AlIn4GaSe6, nanosheet | PBEsol (remark: doubtful: it includes the strain energy of another functional's geometry) | mixing enthalpy ΔH_mix with respect to In5GaSe6 and Al5GaSe6 in the same 2D structure -0.736 meV atom⁻¹
Al2In3GaSe6, sheet | PBE+D3(BJ) (remark: doubtful: it includes the strain energy of another functional's geometry) | mixing enthalpy ΔH_mix with respect to In5GaSe6 and Al5GaSe6 in the same 2D structure -6.556 meV atom⁻¹
Al4InGaSe6, sheet | PET-MAD-S 1.6 (machine-learned potential) | mixing enthalpy ΔH_mix with respect to In5GaSe6 and Al5GaSe6 in the same 2D structure -1.468 meV atom⁻¹